Computed values

[HSE06] ordered AlSb₀.₇₅P₀.₂₅ [P4̄3m], Sb-site Si, 1 in every 24 substituted: computed largest E_g near the Fermi energy = 1.385 eV, computed energy separation between the highest filled and lowest empty states = 0.000 eV
[PBEsol] CaAg2Ga2 [P4/nmm], (100) surface, 8.6 Å film: mean nearest-neighbor separation = 2.687 Å, slab thickness between the outermost nuclei = 6.801 Å, minimum nearest-neighbour distance = 2.487 Å
[r2SCAN] Pd₂InSb [P2₁/c], (001) surface, film thickness 9.2 Å: near-Fermi-level density of states (DOS, window half-width ≈ 0.2 eV) = 0.372 states/eV per atom
[optB86b-vdW] Hf₃Ti₇Ga₃Sb₃ [P6̄2m], neutral Sb self-interstitial, 32-atom cell, μ_i = μ_i(pure element) (remark: doubtful: it includes the strain energy of another functional's geometry): E_form = -0.05 eV
[SOGGA] InAl4PAs4 [Imm2], Ga substituting for Al (site 2 of 4), 1 in 20: computed largest E_g near the Fermi energy = 1.142 eV, computed energy separation between the highest filled and lowest empty states = 1.142 eV
[HSE03] BaMnFeAs₂ [I4̄m2], (100) surface, film thickness 3.9 Å: near-Fermi-level density of states (DOS, window half-width ≈ 0.2 eV) = 0.147 states/eV per atom, spin polarisation in the vicinity of the Fermi level = 100 %, maximum local spin moment = 4.147 Bohr magnetons
[r2SCAN] Ba₂InTe₄ [P2₁/m]: minimum nearest-neighbour distance = 2.742 Å
[SevenNet-0 (machine-learned potential)] cubic Nb₃Sn, Sn-site Co, 1 in every 8 substituted: substitution energy = 1.11 eV
[HSEsol] La5NiTe2 [Pbam]: near-Fermi-level density of states (DOS, window half-width ≈ 0.4 eV) = 0.934 states/eV per atom
[PBEsol+DMFT] 1T-VSe₂: max. long-lived d moment (PM state) = 0.627 Bohr magnetons, largest instantaneous d-electron local moment = 1.929 Bohr magnetons, quasiparticle mass enhancement factor m*/m_b = 1.617
[HSE06] InAl₅P₆ [C222], neutral vacant Al site (site 2 of 3), periodic cell with 24 atoms: computed energy separation between the highest filled and lowest empty states = 0.000 eV
[LDA] stannite Cu2HgGeS4 [I-42m], P substituting for Hg, 1 in 4 (remark: doubtful: it includes the strain energy of another functional's geometry): substitution energy = 1.98 eV
[BEEF-vdW] In₂Al₄N₅As [P3m1], neutral vacant Al site (site 2 of 4), periodic cell with 48 atoms: computed energy separation between the highest filled and lowest empty states = 0.000 eV
[r2SCAN] Ga₆AlSb₇ [Cm]: a = 7.517 Å, b-axis length = 4.339 Å, cell parameter along the c axis = 24.93 Å
[MS-PBEl] Nb2WSi2 [P4/mbm], (100) surface, 13.1 Å film: work function Φ = 4.29 eV
[PET-OMAD-S (machine-learned potential)] HfTiBi [Pnma]: atomic volume = 20.8 Å³/atom
[WC] ZrNi₄Cu [F4̄3m]: near-Fermi-level density of states (DOS, window half-width ≈ 0.4 eV) = 0.726 states/eV per atom
[PBEsol] zinc-blende CdS [F-43m], Be substituting for Cd, 1 in 16: a = 5.757 Å, ⟨d_NN⟩ (dopant site, 4-fold coordination) = 2.151 Å, atomic volume change ΔΩ/Ω_0 = -3.436 %
[HISS+SOC] baryte-type CsMnO₄, (001) surface, film thickness 7.9 Å: VBM depth below vacuum = 9.02 eV
[r²SCAN+rVV10] ordered HfS₁.₅Se₀.₅ [Pm], 2D slab, 1-layer (remark: doubtful): electron band mass = 0.41 m_e
[MACE-MPA-0+D3(BJ) (machine-learned potential)] HfZrTi₂S₈ [C2/m] (remark: without LO-TO splitting): ω_max(Γ) = 343 cm⁻¹
[r2SCAN] HfTa₂TiO₈ [Cm], neutral vacant Ta site (site 1 of 2), periodic cell with 36 atoms: average outward movement of the atoms coordinating the defect site = 0.217 Å, largest atomic shift in the host crystal = 0.576 Å
[SCAN+rVV10] NiSeO4 [Cmcm], S substituting for Se, 1 in 6: computed largest E_g near the Fermi energy = 2.106 eV, computed energy separation between the highest filled and lowest empty states = 2.106 eV
[r²SCAN+rVV10] IrNi₂Sb₆ [P3̄1m], (101̄1) surface, film thickness 11.3 Å: work function Φ = 4.75 eV
[r2SCAN] Hf₃AuN [Pm3̄m]: near-Fermi-level density of states (DOS, window half-width ≈ 0.4 eV) = 0.509 states/eV per atom
[r2SCAN] Ti₂Nb [I4/mmm], (001) surface, film thickness 8.7 Å: work function Φ = 3.35 eV
[r2SCAN] La2AuZnSi2 [P-6m2], (11-20) surface, 4.3 Å film: mean nearest-neighbor separation = 2.648 Å, slab thickness between the outermost nuclei = 2.361 Å, minimum nearest-neighbour distance = 2.392 Å
[r2SCAN] Ta4CrMo5C4N6 [P3m1], far pair (remark: doubtful: the cells may differ in a second way, such as a distortion that only some of them made, so their differences needn't come from the stated change): pair interaction energy (negative = attractive) = 0.213 eV
[HISS] TiCu₃ [P6₃/mmc], (0001) surface, film thickness 8.3 Å: near-Fermi-level density of states (DOS, window half-width ≈ 0.2 eV) = 0.641 states/eV per atom
[HSE06] PdAl₂ [Fm3̄m], (110) surface, film thickness 18.7 Å (remark: doubtful: it includes the strain energy of another functional's geometry): surface energy σ = 1.33 J/m2
[AM05] Cd₄Hg₃Se₃Te₄ [Cm], neutral vacant Te site (site 1 of 4), periodic cell with 42 atoms: computed energy separation between the highest filled and lowest empty states = 0.069 eV
[r2SCAN] Mg3HfTi2N6 [C2/m], neutral N interstitial, 48-atom cell: computed largest E_g near the Fermi energy = 0.428 eV, computed energy separation between the highest filled and lowest empty states = 0.428 eV